crystal & space group & functional & electronic DOS in a window of about ±0.4 eV centered on the Fermi energy [states/eV per atom] \\
\hline
TiNb3Ru8Al4 & R-3m & PBEsol & 0.277 \\